LAK on r2SCAN geometries run on amorphous Ga-Zn-O with Ga:Zn = 1:1, Ga atom (bonded to 4 O; 3.53 Å from the defect) (the higher in coupling of 2 such) at an O vacancy with one H 2.4 Å away (charge -1; as H on metal; the missing O was bonded to 1 Ga and 2 Zn; the metals nearest to the vacant site are Ga at 1.4 Å, Zn at 1.6 Å, Zn at 1.7 Å, Ga at 3.3 Å and Ga at 3.4 Å) (remark: such values missed their lab check; a learned potential made the glass; metals trap two of the electrons) finished: ⁷¹Ga quadrupole coupling constant (C_Q) = 15.9 MHz
LAK on r2SCAN geometries run on amorphous In-Ga-Zn-O (In:Ga:Zn = 1:3:2), Ga atom (bonded to 5 O; to 4 O without the defect; 3.62 Å from the defect) at interstitial H (charge -1; as H on metal; nearest metals Zn at 1.8 Å, In at 2.0 Å, Zn at 2.0 Å, Ga at 3.1 Å and Zn at 3.6 Å) (remark: such values missed their lab check; a learned potential made the glass; usually not the lowest form at this charge; includes a lasting rearrangement of the glass) finished: ⁷¹Ga quadrupole coupling constant (C_Q) = 19.5 MHz